DFT results

When Pd₂PtAl (P4/mmm, No. 123) is calculated with PBEsol+DMFT, the largest long-lived d-shell local moment in the paramagnetic state is 0.046 Bohr magnetons, the largest instantaneous d-shell magnetic moment is 0.734 Bohr magnetons and the effective mass enhancement is 1.044.

We ran PBEsol+DMFT on VCu₅Al₂ (Pmmm, No. 47) and found that its largest long-lived d-shell local moment in the paramagnetic state is 1.516 Bohr magnetons and its largest instantaneous d-shell magnetic moment is 2.402 Bohr magnetons.

When a (010)-oriented surface of BaMnF₄ (barium manganese fluoride) (Cmc2₁, No. 36) (film 22.6 angstroms in thickness) is calculated with PBEsol+DMFT (remark: not the ground state), the largest long-lived d-shell local moment in the paramagnetic state is 4.917 Bohr magnetons and the largest instantaneous d-shell magnetic moment is 4.925 Bohr magnetons.

We ran PBEsol+DMFT on a (010) surface slab of TaMoSi (~12 Å thick ({100} of the parent tetragonal lattice), outermost Ta replaced by V) and found that its largest long-lived d-shell local moment in the paramagnetic state is 0.997 Bohr magnetons, its largest instantaneous d-shell magnetic moment is 2.129 Bohr magnetons and its effective mass enhancement is 1.369.

We ran PBEsol+DMFT on a (110)-oriented surface of CoPt₃Cu₂ (Pmm2, No. 25) (film 4.3 angstroms in thickness) and found that its largest long-lived d-shell local moment in the paramagnetic state is 1.647 Bohr magnetons and its largest instantaneous d-shell magnetic moment is 1.901 Bohr magnetons.

We ran PBEsol+DMFT on Ta₅Mo₂ (C2/m, No. 12) and found that its largest long-lived d-shell local moment in the paramagnetic state is 0.044 Bohr magnetons, its largest instantaneous d-shell magnetic moment is 1.707 Bohr magnetons and its effective mass enhancement is 1.021.

We ran PBEsol+DMFT on a (112̄0)-oriented surface of FeCo₂Ni₂ (R3m, No. 160) (film 3.7 angstroms in thickness) and found that its largest long-lived d-shell local moment in the paramagnetic state is 2.729 Bohr magnetons and its largest instantaneous d-shell magnetic moment is 2.887 Bohr magnetons.

We ran PBEsol+DMFT on a neutral Co vacancy in MnCoZn₂ (P4mm, No. 99) (calculated in a cell of 32 atoms) and found that its largest long-lived d-shell local moment in the paramagnetic state is 3.388 Bohr magnetons and its largest instantaneous d-shell magnetic moment is 3.566 Bohr magnetons.

When neutral antisite Mn on the Te sublattice in MnTe₂S₆ (C2/m, No. 12) (calculated in a cell of 27 atoms) is calculated with PBEsol+DMFT, the largest long-lived d-shell local moment in the paramagnetic state is 3.267 Bohr magnetons and the largest instantaneous d-shell magnetic moment is 3.488 Bohr magnetons.

When Ni substituting for Fe in FePd6In (P4/mmm) (1 in 4) is calculated with PBEsol+DMFT, the largest long-lived d-shell local moment in the paramagnetic state is 3.010 Bohr magnetons and the largest instantaneous d-shell magnetic moment is 3.120 Bohr magnetons.

When SnCr₂Te₄ (I4₁/amd, No. 141) is calculated with PBEsol+DMFT, the largest long-lived d-shell local moment in the paramagnetic state is 3.720 Bohr magnetons and the largest instantaneous d-shell magnetic moment is 3.887 Bohr magnetons.

We ran PBEsol+DMFT on Sr₂CuNiGeSi (Pmm2, No. 25) and found that its largest long-lived d-shell local moment in the paramagnetic state is 0.062 Bohr magnetons, its largest instantaneous d-shell magnetic moment is 0.972 Bohr magnetons and its effective mass enhancement is 1.094.

When La₃CrO (Pm3̄m, No. 221) is calculated with PBEsol+DMFT, the largest long-lived d-shell local moment in the paramagnetic state is 4.721 Bohr magnetons and the largest instantaneous d-shell magnetic moment is 4.757 Bohr magnetons.

We ran PBEsol+DMFT on a neutral O interstitial in TiMn₂O₆ (P3̄1m, No. 162) (calculated in a cell of 27 atoms) (remark: not the ground state) and found that its largest long-lived d-shell local moment in the paramagnetic state is 2.894 Bohr magnetons and its largest instantaneous d-shell magnetic moment is 3.104 Bohr magnetons.

When Cu at the Mn position in K₂MnSe₂ (Ibam, No. 72) (1 of 6 replaced) is calculated with PBEsol+DMFT (remark: not the ground state), the largest long-lived d-shell local moment in the paramagnetic state is 4.761 Bohr magnetons and the largest instantaneous d-shell magnetic moment is 4.786 Bohr magnetons.

When CrAsSe (P213) is calculated with PBEsol+DMFT, the largest long-lived d-shell local moment in the paramagnetic state is 3.337 Bohr magnetons and the largest instantaneous d-shell magnetic moment is 3.545 Bohr magnetons.

We ran PBEsol+DMFT on Pd at the Co position (4-fold site) in Co₅B₂P (Fmmm, No. 69) (1 of 20 replaced) and found that its largest long-lived d-shell local moment in the paramagnetic state is 0.383 Bohr magnetons and its largest instantaneous d-shell magnetic moment is 1.471 Bohr magnetons.

We ran PBEsol+DMFT on a neutral F vacancy (next to 1 Al) in Ag2CoAlF7 (Imma) (44-atom cell) and found that its largest long-lived d-shell local moment in the paramagnetic state is 2.933 Bohr magnetons and its largest instantaneous d-shell magnetic moment is 2.944 Bohr magnetons.

When CaPdO₃ (Cmcm, No. 63) is calculated with PBEsol+DMFT, the largest long-lived d-shell local moment in the paramagnetic state is 0.023 Bohr magnetons and the largest instantaneous d-shell magnetic moment is 1.115 Bohr magnetons.

We ran PBEsol+DMFT on a neutral S vacancy (next to 2 Mn and 1 Pt) in Mn₃PtS₈ (R3̄m, No. 166) (calculated in a cell of 24 atoms) and found that its largest long-lived d-shell local moment in the paramagnetic state is 3.542 Bohr magnetons and its largest instantaneous d-shell magnetic moment is 3.738 Bohr magnetons.

When a neutral S vacancy (next to 2 Co, 1 Cr and 1 Mg) in MgCoCrS₄ (Imma, No. 74) (calculated in a cell of 28 atoms) is calculated with PBEsol+DMFT, the largest long-lived d-shell local moment in the paramagnetic state is 3.296 Bohr magnetons and the largest instantaneous d-shell magnetic moment is 3.496 Bohr magnetons.

When a (112̄0)-oriented surface of SrRuAlO₆ (P312, No. 149) (film 5.0 angstroms in thickness) is calculated with PBEsol+DMFT, the largest long-lived d-shell local moment in the paramagnetic state is 0.743 Bohr magnetons and the largest instantaneous d-shell magnetic moment is 1.762 Bohr magnetons.

We ran PBEsol+DMFT on a (11-20) film of RuB (about 7 Å thick, with Co for the outermost Ru) and found that its largest long-lived d-shell local moment in the paramagnetic state is 0.460 Bohr magnetons, its largest instantaneous d-shell magnetic moment is 1.522 Bohr magnetons and its effective mass enhancement is 1.654.

When NbW₂S₃Se₃ (P3m1, No. 156) is calculated with PBEsol+DMFT, the largest long-lived d-shell local moment in the paramagnetic state is 0.224 Bohr magnetons and the largest instantaneous d-shell magnetic moment is 1.698 Bohr magnetons.